Computed values

compound & symmetry & case & method & remark & E_f [eV] \\
\hline
MgCdS2 & R-3m & neutral Mg vacancy, 28-atom cell, from the pure elements & LAK & doubtful: it includes the strain energy of another functional's geometry & 5.5 \\